Calculated properties

Formula & Case & Method & Remark & Result \\
\hline
solid Y(C12H22NO2)3 (C12H22NO2 has SMILES CCC(C=C([O-])C(C)(C)C)=NCCOC) & hypothetical molecular crystal isostructural with its erbium counterpart, space group P21/c, 4 formula units per primitive cell & rev-vdW-DF2 & this method missed its lab check on differences between like compounds; this functional's sublimation energies depend on the pseudopotentials & static sublimation energy without vibrational contributions 191.6 kJ mol⁻¹; estimated sublimation enthalpy ΔH$_{sub}$ at 298 K (static ΔE$_{sub}$ − 2RT) 186.7 kJ mol⁻¹; rigid-molecule static sublimation energy (in-crystal molecular geometry) 205.3 kJ mol⁻¹; negative of the monomer deformation energy in the crystal (−E$_{def}$) -13.7 kJ mol⁻¹ \\
the sublimation 1/3 Al3(CH2SiMe3)6H3(s) → AlC8H23Si2(g) (CH2SiMe3 has SMILES C[Si](C)(C)[CH2-]) & molecular crystal, space group P21/c, 4 formula units per primitive cell, an ordered model of a disordered crystal & PBE0-D4//rev-vdW-DF2 & the same calculation in rev-vdW-DF2 missed its lab check on differences between like compounds & static sublimation energy without vibrational contributions 147.3 kJ mol⁻¹; estimated sublimation enthalpy ΔH$_{sub}$ at 298 K (static ΔE$_{sub}$ − 2RT) 142.4 kJ mol⁻¹ \\
solid Cr(C13H19)2 (C13H19 has SMILES C=C(C)[CH-]C1=CCC2CC1C2(C)C) & molecules packed in space group P212121, Z(primitive) = 8 & r2SCAN-D4//rev-vdW-DF2 & the same calculation in rev-vdW-DF2 missed its lab check on differences between like compounds & static sublimation energy without vibrational contributions 114.4 kJ mol⁻¹; estimated sublimation enthalpy ΔH$_{sub}$ at 298 K (static ΔE$_{sub}$ − 2RT) 109.4 kJ mol⁻¹; D4 contribution to ΔE$_{sub}$ (static) 88.8 kJ mol⁻¹ \\
solid Ni(C9H21Si2)2 (C9H21Si2 has SMILES C[Si](C)(C)C=C[CH-][Si](C)(C)C) & molecular crystal, space group P-1 & rev-vdW-DF2 & this method missed its lab check on differences between like compounds; this functional's sublimation energies depend on the pseudopotentials & static sublimation energy without vibrational contributions 127.0 kJ mol⁻¹; enthalpy of sublimation at 298 K 123.9 kJ mol⁻¹; rigid-molecule static sublimation energy (in-crystal molecular geometry) 132.1 kJ mol⁻¹; negative of the monomer deformation energy in the crystal (−E$_{def}$) -5.1 kJ mol⁻¹ \\
sublimation 1/2 Zr2(C7H17N2O)2(OiPr)6(s) → ZrC16H38N2O4(g) (C7H17N2O has SMILES CN(C)CC([O-])CN(C)C) & molecular crystal in C2/c with Z = 4 in the primitive cell, ordered approximant of a disordered structure & r2SCAN-D4//rev-vdW-DF2 & the same calculation in rev-vdW-DF2 missed its lab check on differences between like compounds & static sublimation energy without vibrational contributions 161.8 kJ mol⁻¹; estimated sublimation enthalpy ΔH$_{sub}$ at 298 K (static ΔE$_{sub}$ − 2RT) 156.8 kJ mol⁻¹ \\
sublimation 1/2 Mg2(tBu)4(s) → MgC8H18(g) & 4 formula units per primitive cell of the P21/c molecular crystal & PBE0-D4//rev-vdW-DF2 & the same calculation in rev-vdW-DF2 missed its lab check on differences between like compounds & static sublimation energy without vibrational contributions 110.6 kJ mol⁻¹; estimated sublimation enthalpy ΔH$_{sub}$ at 298 K (static ΔE$_{sub}$ − 2RT) 105.7 kJ mol⁻¹ \\
vaporization of solid HgI$_{2}$ according to 2 HgI$_{2}$(s) → Hg$_{2}$I$_{4}$(g) & layered P42/nmc structure, 8 f.u. per primitive cell & r2SCAN+rVV10//rev-vdW-DF2 & the same calculation in rev-vdW-DF2 missed its lab check on differences between like compounds & static sublimation energy without vibrational contributions 148.8 kJ mol⁻¹; enthalpy of sublimation at 298 K 143.7 kJ mol⁻¹ \\
sublimation Mn2(C9H20N3)2(hmds)2(s) → Mn2(C9H20N3)2(hmds)2(g) (C9H20N3 has SMILES CCN(CC)C(=[N-])N(CC)CC) & 2 formula units per primitive cell of the P-1 molecular crystal & rev-vdW-DF2 & this method missed its lab check on differences between like compounds; the crystal's bond lengths may be wrong, to judge by measurements; this functional's sublimation energies depend on the pseudopotentials & static sublimation energy without vibrational contributions 192.3 kJ mol⁻¹; estimated sublimation enthalpy ΔH$_{sub}$ at 298 K (static ΔE$_{sub}$ − 2RT) 187.4 kJ mol⁻¹; rigid-molecule static sublimation energy (in-crystal molecular geometry) 203.0 kJ mol⁻¹; negative of the monomer deformation energy in the crystal (−E$_{def}$) -10.7 kJ mol⁻¹ \\
solid Fe(C8H7)(C5H5) (C8H7 has SMILES CC#Cc1ccc[cH-]1) & 4 formula units per primitive cell of the P-1 molecular crystal & PBE0-D4//rev-vdW-DF2 & the same calculation in rev-vdW-DF2 missed its lab check on differences between like compounds & static sublimation energy without vibrational contributions 91.5 kJ mol⁻¹; enthalpy of sublimation at 298 K 85.6 kJ mol⁻¹; D4 contribution to ΔE$_{sub}$ (static) 94.9 kJ mol⁻¹ \\
sublimation Al2(C9H14N2)2(Me)2(s) → Al2(C9H14N2)2(Me)2(g) (C9H14N2 has SMILES CC(C)(C)[N-]Cc1ccc[n-]1) & 4 formula units per primitive cell of the C2/c molecular crystal & r2SCAN+rVV10//rev-vdW-DF2 & the same calculation in rev-vdW-DF2 missed its lab check on differences between like compounds & static sublimation energy without vibrational contributions 163.6 kJ mol⁻¹; estimated sublimation enthalpy ΔH$_{sub}$ at 298 K (static ΔE$_{sub}$ − 2RT) 158.6 kJ mol⁻¹ \\
solid Fe(C18H26Si) (C18H26Si has SMILES CC1(C)C=C[C-]([Si](C)(C)[C-]2C=CC(C)(C)C=C2)C=C1) & molecular crystal, space group P21/c, 4 formula units per primitive cell & r2SCAN+rVV10//rev-vdW-DF2 & the same calculation in rev-vdW-DF2 missed its lab check on differences between like compounds & static sublimation energy without vibrational contributions 109.3 kJ mol⁻¹; estimated sublimation enthalpy ΔH$_{sub}$ at 298 K (static ΔE$_{sub}$ − 2RT) 104.4 kJ mol⁻¹ \\
sublimation Ga2(C12H26N2O2)2(Me)2(s) → Ga2(C12H26N2O2)2(Me)2(g) (C12H26N2O2 has SMILES CN(C)CCN(CC(C)(C)[O-])CC(C)(C)[O-]) & hypothetical molecular crystal isostructural with its aluminum counterpart, space group P21/c, 2 formula units per primitive cell & r2SCAN-D4//rev-vdW-DF2 & the same calculation in rev-vdW-DF2 missed its lab check on differences between like compounds & static sublimation energy without vibrational contributions 163.4 kJ mol⁻¹; estimated sublimation enthalpy ΔH$_{sub}$ at 298 K (static ΔE$_{sub}$ − 2RT) 158.4 kJ mol⁻¹; D4 contribution to ΔE$_{sub}$ (static) 110.5 kJ mol⁻¹ \\
bulk solid Sc(C$_{17}$H$_{29}$)(C$_{8}$H$_{8}$) & hypothetical molecular crystal isostructural with its yttrium counterpart, space group P21/c, 4 formula units per primitive cell & r2SCAN+rVV10//rev-vdW-DF2 & the same calculation in rev-vdW-DF2 missed its lab check on differences between like compounds & static sublimation energy without vibrational contributions 136.7 kJ mol⁻¹; estimated sublimation enthalpy ΔH$_{sub}$ at 298 K (static ΔE$_{sub}$ − 2RT) 131.8 kJ mol⁻¹ \\
sublimation Ti2(C7H12N3)4(NtBu)2(s) → Ti2(C7H12N3)4(NtBu)2(g) (C7H12N3 has SMILES C1CN=C2[N-]CCCN2C1) & molecular crystal, space group Pbca, Z = 4 & r2SCAN-D4//rev-vdW-DF2 & the same calculation in rev-vdW-DF2 missed its lab check on differences between like compounds & static sublimation energy without vibrational contributions 198.5 kJ mol⁻¹; estimated sublimation enthalpy ΔH$_{sub}$ at 298 K (static ΔE$_{sub}$ − 2RT) 193.5 kJ mol⁻¹; D4 contribution to ΔE$_{sub}$ (static) 138.8 kJ mol⁻¹ \\
sublimation 1/2 Mg2(C10H18N2P)4(s) → MgC20H36N4P2(g) (C10H18N2P has SMILES CC(C)(C)c1n[n-]c(C(C)(C)C)p1) & molecular crystal in P21/c with Z = 2 in the primitive cell, ordered approximant of a disordered structure & r2SCAN+rVV10//rev-vdW-DF2 & the same calculation in rev-vdW-DF2 missed its lab check on differences between like compounds & static sublimation energy without vibrational contributions 228.3 kJ mol⁻¹; estimated sublimation enthalpy ΔH$_{sub}$ at 298 K (static ΔE$_{sub}$ − 2RT) 223.3 kJ mol⁻¹ \\
solid C10H24B2N4 (SMILES CN(C)B(C#CB(N(C)C)N(C)C)N(C)C) & molecular crystal, space group P-1, 4 formula units per primitive cell & r2SCAN+rVV10//rev-vdW-DF2 & the same calculation in rev-vdW-DF2 missed its lab check on differences between like compounds & static sublimation energy without vibrational contributions 131.2 kJ mol⁻¹; estimated sublimation enthalpy ΔH$_{sub}$ at 298 K (static ΔE$_{sub}$ − 2RT) 126.3 kJ mol⁻¹ \\